## amorphous SiO₂ surface with 4.1 OH groups per square nanometer, reaction (O)2Zr(C5H5)(NMe2)* + H2O → (O)2Zr(C5H5)(OH)* + HNMe2 (co-reactant's ligand exchange; following O-H* + ZrCp(NMe2)3 → O-Zr(C5H5)(NMe2)2* + HNMe2 and then O-H* + O-Zr(C5H5)(NMe2)2* → (O)2Zr(C5H5)(NMe2)* + HNMe2; the grafted Zr is bonded to two O of the surface), periodic cell with a 1.45 nm² cross section
HSE06-D3(BJ)//r2SCAN+rVV10 with a ωB97M-V cluster correction results
remark: r2SCAN+rVV10 missed its lab check on barriers; a higher saddle may lie on the way; one patch of a glass that a learned potential made; the reference surface relaxed to a lower form
E(TS) − E(adsorbed reactants): 0.60 eV
ΔE‡ relative to separated reactants: -0.04 eV
back-reaction barrier from the surface-bound products: 1.08 eV
overall barrier height including desorption, max(Ej − Ei) over all states i and later states j: 0.74 eV

## otherwise clean GaP(110), reaction C2H5* + H* → C2H6(g) (recombinative desorption) at two bonded surface atoms (Ga-C2H5 and P-H), periodic cell with a 1.25 nm² cross section
r2SCAN+rVV10 results
remark: this method missed its lab check on barriers; a higher saddle may lie on the way
Ea: 1.73 eV
back-reaction barrier from the surface-bound products: 1.84 eV

## adsorbate-free Si(111) 2×2 reconstruction with adatoms and rest atoms, etch step COF2(g) → COF (on 1 Si) + F (on 1 Si) (COF2 breaking its C-F bond), lateral cell area of 1.54 nm²
rev-vdW-DF2//r2SCAN+rVV10 results
remark: not checked against measurements; a barrierless path may exist; a higher saddle may lie on the way; other bonds change too; the path starts from an adduct; the saddle covers only a later part of the step
ΔE‡ relative to the initial state: 0.84 eV
energy of the transition state relative to the isolated reactants: -0.60 eV

## β-phase Si₃N₄(0001) at coverages of 6.0 NH₂ nm⁻² and 6.0 NH nm⁻², reaction Si-N-H* + Ti(NMe2)4 → Si-N-Ti(NMe2)3* + HNMe2 (next cycle's ligand exchange; following N-H* + SiCl4 → N-SiCl3* + HCl and then N-SiCl3* + NH3 → N-SiCl2(NH2)* + HCl and then N-SiCl2(NH2)* + NH3 → N-SiCl(NH2)2* + HCl and then N-SiCl(NH2)2* + NH3 → N-Si(NH2)3* + HCl; the grafted Si is bonded to one NH of the surface), periodic cell with a 1.50 nm² cross section
r2SCAN+rVV10 results
remark: this method missed its lab check on barriers
E(TS) − E(adsorbed reactants): 0.65 eV
ΔE‡ relative to separated reactants: -0.10 eV
back-reaction barrier from the surface-bound products: 0.29 eV

## fivefold site of ScF₃(100), ligand transfer F* + Al(CH3)3 → CH3* + AlF(CH3)2, which hands CH3 to a top Sc atom (originally bonded to 5 F; already with 1 CH3 in place of as many F), lateral cell area of 1.62 nm²
HSE06-D3(BJ)//r2SCAN+rVV10 results
remark: r2SCAN+rVV10 missed its lab check on barriers; a higher saddle may lie on the way; a lower path may exist; the barrier may be largely the molecule's release from another site; the saddle may be that of another motion
forward activation barrier starting from the adsorbed reactant: 1.42 eV
energy of the transition state relative to the isolated reactants: -0.36 eV
energy barrier of the back reaction from the adsorbed products: 0.36 eV
highest overall barrier between any state and a later state, with the desorption step counted: 3.19 eV

## hydroxylated monoclinic ZrO₂ (-111) with a bridging OH density of 4.5 nm⁻², reaction O-AlMe(OiPr)* + H2O → O-Al(OH)(OiPr)* + CH4 (co-reactant's ligand exchange; following O-H* + AlMe2(OiPr) → O-AlMe(OiPr)* + CH4; the grafted Al is bonded to two O of the surface), periodic cell with a 1.33 nm² cross section
rev-vdW-DF2//r2SCAN+rVV10 results
remark: r2SCAN+rVV10 missed its lab check on barriers; a higher saddle may lie on the way; the barrier may be largely the molecule's release from another site
E(TS) − E(adsorbed reactants): 1.29 eV
ΔE‡ relative to separated reactants: 0.16 eV
back-reaction barrier from the surface-bound products: 1.78 eV

## glassy Ta₂O₅, reaction Ta-O + H2S → Ta-SH + H-O of one molecule with one Ta-O bond, one representative site, d(Ta–O) = 2.02 Å, ∠Ta–O–Ta = 167°, attacked Ta bound to 6 O, leaving O to 2 Ta
r2SCAN on r2SCAN+rVV10 geometries results
remark: barely checked against measurements; a learned potential made the glass; other bonds change too; probably about 0.2 eV too low, to judge by coupled cluster on molecules; the search is unsure in glasses with a metal; includes the molecule's move from another atom, where it may react more easily; the attacked bond doesn't fully break
ETS − E(lowest state of the molecule beside the bond): 1.56 eV

## LaF₃(0001) surface, ligand transfer F* + CF3COOH → CF3COO* + HF, which hands CF3COO to a top La atom (originally bonded to 9 F), lateral cell area of 1.33 nm²
rev-vdW-DF2//r2SCAN+rVV10 results
remark: r2SCAN+rVV10 missed its lab check on barriers; a lower path may exist; the barrier may be largely the molecule's release from another site; the saddle covers only part of the step; the saddle may be that of another motion
forward activation barrier starting from the adsorbed reactant: 0.52 eV
energy of the transition state relative to the isolated reactants: -0.40 eV
energy barrier of the back reaction from the adsorbed products: 0.36 eV
highest overall barrier between any state and a later state, with the desorption step counted: 0.77 eV

## bare Ta(110), reaction Cl* + AlMe2* → AlMe2Cl (ligand's removal by a reducing agent's fragment; following AlMe2Cl → AlMe2* + Cl*; the grafted Al is bonded to four Ta of the surface), 1.23 nm² cell
r2SCAN+rVV10 results
remark: not checked against measurements; no saddle was found; the starting surface has a lower form
activation energy Ea: 3.29 eV

## Si₀.₅Ge₀.₅(100)-(2×1):Cl (one Cl per dimer atom), etch step (*Ge)GeCl3 + *Si-Cl → *Ge-*Si + GeCl4(g), where the two that stay were already bonded before the step (GeCl4 leaving, with a neighbour's Cl; once the site has reacted with 2 HCl), cleaving the 2.49 Å bond of the Ge initially bound to Cl (2.15, 2.15, 2.16 Å) and a second Ge (2.49 Å), 1.22 nm² slab cell
r2SCAN+rVV10 results
remark: this method missed its lab check on barriers; includes the strain of a crowded layer; one random arrangement of the alloy
reaction barrier: 1.61 eV

## H-terminated AlN(0001)-(2×2) with N adatoms, reaction CH3(g) + H* → CH4(g) (abstraction by a radical) at a surface N adatom, 1.00 nm² slab cell
ωB97M-V//r2SCAN+rVV10 results
remark: r2SCAN+rVV10 missed its lab check on barriers; a higher saddle may lie on the way; an electron probably moves on adsorption; the barrier may be largely the molecule's release from another site; the surface has already gained unpaired spins
surface reaction barrier from the adsorbed reactant, E_act: 1.37 eV

## GaAs(111)B-2×2 free of foreign adsorbates, reaction Sb(CH3)3(g) → Sb(CH3)2* + CH3* (dissociative adsorption) at two atoms of one trimer (bare As and bare As), 1.66 nm² slab cell
RPBE//r2SCAN+rVV10 results
remark: r2SCAN+rVV10 missed its lab check on barriers; a lower path may exist
surface reaction barrier from the adsorbed reactant, E_act: 2.42 eV
apparent activation energy (TS relative to the separated reactants): 2.69 eV
overall energy barrier (largest rise from any state to a later one): 2.69 eV

## chlorinated alpha-Al₂O₃(0001), terminal Cl at 5.1 per nm² and bridging OH at 5.1 per nm², reaction O-H* + WF6 → O-WF5* + HF (first ligand exchange), periodic cell with a 1.37 nm² cross section
RPBE//r2SCAN+rVV10 results
remark: r2SCAN+rVV10 missed its lab check on barriers; a higher saddle may lie on the way; a lower path may exist; other bonds change too
Ea as the largest rise from a minimum to a saddle point: 2.94 eV
ΔE‡ relative to separated reactants: 3.79 eV
ΔE‡_rev (from an intermediate): 2.39 eV
overall barrier height including desorption, max(Ej − Ei) over all states i and later states j: 3.79 eV

## hydrogen-terminated germanium (111) with one Ge-H bond per top-layer atom, etch step (*Ge)GeH2(OH) + H2O(g) → *GeH + GeH2(OH)2(g) (H2O breaking the last Ge-Ge back bond), periodic slab with a lateral area of 1.25 nm²
HSE06-D3(BJ)//r2SCAN+rVV10 results
remark: r2SCAN+rVV10 missed its lab check on barriers
E(TS) − E(adsorbed reactants): 1.60 eV
E(TS) − E(separated reactants): 1.30 eV
energy barrier for the back reaction from the adsorbed product complex: 1.09 eV

## Mg-substituted bare GaN(10-10) (single Mg, nearest same-type top-layer site not bonded to the reaction site), reaction Ga(CH3)3(g) → Ga(CH3)2* + CH3* (dissociative adsorption; Ga(CH3)2 goes to the N atom and CH3 to the Ga atom) at two bonded surface atoms (bare Ga and bare N), 1.32 nm² slab cell
r2SCAN+rVV10 results
remark: this method missed its lab check on barriers; a lower path may exist
surface reaction barrier from the adsorbed reactant, E_act: 0.06 eV
apparent activation energy (TS relative to the separated reactants): -1.81 eV
reverse activation barrier Ea(rev): 0.60 eV

## glassy Zn₂SiO₄, reaction Si-O + NH3 → Si-NH2 + H-O of one molecule with one Si-O bond, at a representative 1.64 Å Si–O bond, with the attacked Si coordinated by 4 O, and the leaving O by 1 Si and 2 Zn at 121° and 125° to that bond
PBE0-D3(BJ) on r2SCAN+rVV10 geometries results
remark: barely checked against measurements; a learned potential made the glass; other bonds change too; probably about 0.2 eV too low, to judge by coupled cluster on molecules; the search is unsure in glasses with a metal; the highest of 2 saddles; includes the molecule's move from another atom, where it may react more easily; a higher saddle may lie on the way
ETS − E(lowest state of the molecule beside the bond): 1.32 eV

## amorphous InGaZnO₄ with a surface OH concentration of 6.9 per nm², reaction O-SiH2Cl* + H2O → O-SiH2(OH)* + HCl (co-reactant's ligand exchange; following O-H* + SiH2Cl2 → O-SiH2Cl* + HCl; the grafted Si is bonded to one O of the surface), 1.16 nm² slab cell
ωB97M-V//r2SCAN+rVV10 results
remark: r2SCAN+rVV10 missed its lab check on barriers; one patch of a glass that a learned potential made; other bonds change too; the saddle covers only part of the step
surface reaction barrier from the adsorbed reactant, E_act: 1.21 eV
apparent activation energy (TS relative to the separated reactants): 0.50 eV
backward barrier from an intermediate: 1.21 eV

## otherwise clean germanium (001)-(2×1) surface, reaction F* + H* → HF(g) (recombinative desorption) at the two atoms of one dimer (Ge-F and Sn-H), 2.56 nm² slab cell
rev-vdW-DF2//r2SCAN+rVV10 results
remark: r2SCAN+rVV10 missed its lab check on barriers
activation energy Ea: 1.40 eV
reverse barrier height with respect to the products in their adsorbed state: 0.68 eV

## β-ZrF₄ (100) surface, ligand transfer F* + In(CH3)3 → CH3* + InF(CH3)2, which hands CH3 to a top Zr atom (originally bonded to 6 F), lateral cell area of 1.54 nm²
ωB97M-V//r2SCAN+rVV10 results
remark: r2SCAN+rVV10 missed its lab check on barriers; a lower path may exist
forward activation barrier starting from the adsorbed reactant: 0.17 eV
energy of the transition state relative to the isolated reactants: -0.88 eV
energy barrier of the back reaction from the adsorbed products: 0.11 eV

## GaSb(110) clean surface, reaction SbH3(g) → SbH2* + H* (dissociative adsorption; SbH2 goes to the Ga atom and H to the Sb atom) at two bonded surface atoms (bare Ga and bare Sb), 1.58 nm² slab cell
RPBE//r2SCAN+rVV10 results
remark: r2SCAN+rVV10 missed its lab check on barriers
surface reaction barrier from the adsorbed reactant, E_act: 0.76 eV
apparent activation energy (TS relative to the separated reactants): 0.73 eV
reverse activation barrier Ea(rev): 0.53 eV

## amorphous Ta3N5, reaction Ta-N + CH3OH → Ta-OCH3 + H-N of one molecule with one Ta-N bond, at the bond with the lowest transition state found
rev-vdW-DF2 on r2SCAN+rVV10 geometries results
remark: barely checked against measurements; a learned potential made the glass; probably about 0.2 eV too low, to judge by coupled cluster on molecules; the search is unsure in glasses with a metal; the molecule may have easier ways to react; the attacked bond doesn't fully break; includes the molecule's move from another atom, where it may react more easily
ETS − E(lowest state of the molecule beside the bond): 0.57 eV

## hydroxylated hexagonal La2O3(0001), with 10.0 OH per nm², reaction O-H* + O-AlMe(OiPr)* → (O)2Al(OiPr)* + CH4 (later ligand exchange; following O-H* + AlMe2(OiPr) → O-AlMe(OiPr)* + CH4; the grafted Al is bonded to one O and one OH of the surface), 1.20 nm² cell
rev-vdW-DF2//r2SCAN+rVV10 results
remark: r2SCAN+rVV10 missed its lab check on barriers; may be largely strain
activation energy Ea: 1.39 eV
reverse barrier height with respect to the products in their adsorbed state: 1.65 eV

## TiN(111), with a full layer of NH in the places of the next N, reaction N-H* + SiH2(NEt2)2 → N-SiH2(NEt2)* + HNEt2 (first ligand exchange), 0.93 nm² slab cell
rev-vdW-DF2//r2SCAN+rVV10 results
remark: r2SCAN+rVV10 missed its lab check on barriers; a higher saddle may lie on the way; crowded by its periodic images
surface reaction barrier from the adsorbed reactant, E_act: 0.97 eV
apparent activation energy (TS relative to the separated reactants): 0.23 eV

## hydroxylated rutile-SnO₂(110) carrying 4.7 terminal OH nm⁻² and 4.7 bridging OH nm⁻², reaction O-H* + SiH3(NiPr2) → O-SiH3* + HNiPr2 (first ligand exchange), 1.29 nm² slab cell
rev-vdW-DF2//r2SCAN+rVV10 results
remark: r2SCAN+rVV10 missed its lab check on barriers; a higher saddle may lie on the way; a lower path may exist; other bonds change too; sensitive to the slab's thickness
surface reaction barrier from the adsorbed reactant, E_act: 0.14 eV
apparent activation energy (TS relative to the separated reactants): -0.40 eV
energetic span δE, max(Ej − Ei) with state j after state i, desorption included: 0.14 eV